GGA-PBEsol gives the $\mathrm{Bi_{Sn}}$ defect in Ag$_{3}$Au$_{7}$Sn$_{2}$ (space group P2/m) (1 in 4) a N(E) within ~0.4 eV of E$_{F}$ of 0.361 states/eV per atom. HSE06+D3(BJ) gives the $\mathrm{Sn_{Sb}}$ defect (site 1 of 3) in delta-Sb$_{2}$Te (1 in 24) a N(E) within ~0.4 eV of E$_{F}$ of 0.133 states/eV per atom.